Computed values

Within DFT-r2SCAN, orthorhombic BaSrGaSi (Amm2, orthorhombic) is found to have an optical dielectric constant (real part, 633 nm) of 6.4 and an imaginary dielectric function ε2(633 nm) of 15.
Tl2OsBr2Cl4 (C2/m) was studied in r2SCAN+rVV10, where its antiferromagnetic ordering temperature equals 37 K, its molecular-field ordering temperature equals 51 K, its asymptotic Curie temperature equals -64 K, its magnon bandwidth W equals 17 meV, its maximum magnon velocity v_max equals 12 km/s and its minimum magnon velocity v_min equals 5.9 km/s.
Within DFT-r2SCAN, tetragonal Ga₂Al₂Sn (I4/mmm, tetragonal) is found to have a reflectance at a wavelength of 450 nm of 82 %, a reflectance at a wavelength of 550 nm of 83 %, a reflectance at a wavelength of 633 nm of 80 % and a reflectance at a wavelength of 650 nm of 80 %.
orthorhombic Au₃GeBi₂ (Imm2, orthorhombic) was studied in DFT-r2SCAN, where its electron occupation of the 5d subshell per gold atom equals 9.6, its occupied Au 5d band centre relative to EF equals -4.86 eV, its electron occupation of the 4s subshell per germanium atom equals 1.8, its occupied Ge 4s band centre relative to EF equals -8.27 eV, its electron occupation of the 4p subshell per germanium atom equals 2.7 and its occupied Ge 4p band centre relative to EF equals -3.85 eV.
monoclinic HgFeCl₁₄ (C2, monoclinic) was studied in r2SCAN+rVV10, where its net magnetic moment μ equals 0.00 μB/atom.
orthorhombic samarium oxide fluoride (Pnma, orthorhombic) was studied in DFT-r2SCAN (remark: 4f levels left out), where its band-gap shift per unit pressure equals 11.4 meV/GPa, its computed volume deformation potential of the band gap aV equals -1.51 eV, its computed direct band gap deformation potential ∂Eg,dir/∂ln V equals -2.41 eV and its hydrostatic bulk modulus equals 133 GPa.
Within r2SCAN+U, Sr3La2CoFe4O15 (R-3m) is found to have a maximum ρλ over the transport axes of 48.8 ×10⁻¹⁶ Ω m² and a charge-current spin polarization Pj of 100 %.
Within r2SCAN + spin-orbit coupling, rhombohedral Bi₂CdHfO₆ (R3, rhombohedral) is found to have a VB spin splitting of 15 meV, a spin-orbit-induced spin splitting in the conduction band of 360 meV and a k-linear conduction-band spin-splitting coefficient of 1.2 eV Å.